According to B1WC, Ag1 Br6 Fr2 Lu1 (#225) (+1.5% uniaxial strain along [110], other dimensions held) has a calculated lowest direct band-gap energy E_dir of 4.348 eV.
According to r²SCAN+D3(BJ)-ATM, BaLu2O4 (Fd-3m) has a calculated lowest direct band-gap energy E_dir of 3.721 eV.
At the HSE06 level, Al1 B2 N2 P1 (#119) (+3% uniaxial strain along [110]) shows a calculated lowest direct band-gap energy E_dir of 2.246 eV.
At the DD-r²SCANH level, CsKBrI (R3m) (-1% uniaxial strain along [0001]) shows a calculated lowest direct band-gap energy E_dir of 6.582 eV.